DFT results

Task: estimate the r2SCAN meta-GGA result for orthorhombic WCo<sub>17</sub>Si<sub>6</sub>B<sub>3</sub> in Amm2, No. 38 (non-spin-polarized).
Answer: V/N 10.0 Å^3/atom

Task: estimate the r2SCAN meta-GGA result for orthorhombic Bi<sub>2</sub>In<sub>4</sub>O<sub>9</sub> in Pbam, No. 55.
Answer: bulk modulus K 75 GPa

Task: estimate the r2SCAN+rVV10 result for tetragonal CoNi<sub>8</sub> in I4/mmm, No. 139.
Answer: modulus of elasticity in shear 115 GPa and elastic modulus (E) 297 GPa

Q: What does r2SCAN meta-GGA give for the Ta<sub>2</sub>AlC MAX phase (0001) surface in P6<sub>3</sub>/mmc, No. 194?
A: The surface formation energy is 2.56 J m⁻².

Task: estimate the r2SCAN meta-GGA result for triclinic Cu<sub>2</sub>HgSiTe<sub>2</sub>Se<sub>2</sub> in P1, No. 1.
Answer: V/N 25.3 Å^3/atom

Q: What does r2SCAN+U give for the low-temperature orthorhombic La<sub>2</sub>NiO<sub>4</sub> (131) surface?
A: The surface formation energy is 1.12 J m⁻².

Task: estimate the r2SCAN meta-GGA result for the neutral vanadium vacancy in tetragonal VMo<sub>2</sub>O<sub>6</sub> in P4<sub>2</sub>/mnm, No. 136.
Answer: change in net spin moment caused by a single vacancy 4.18 μ_B

Task: estimate the r2SCAN meta-GGA result for the orthorhombic Ba<sub>2</sub>YInSe<sub>5</sub> (010) surface in Cmc2<sub>1</sub>, No. 36.
Answer: IP 5.42 eV